{"formula": "Li6Ni3Fe5CrO15", "sg": "C2/c", "xc": "r2SCAN+U", "volume [A^3/atom]": 9}
{"formula": "trigonal NiGa2ZrN4", "sg": "P3m1", "xc": "r2SCAN", "volume [A^3/atom]": 11}